PBE predicts that ordered PbS0.5Se0.5 [No. 166] has a formation enthalpy of -0.55 eV per atom.

PET-OMat-S (machine-learned potential) gives Re4SSeTe6 [P3m1] (remark: doubtful: it includes the strain energy of another functional's geometry) a formation enthalpy of 0.11 eV per atom.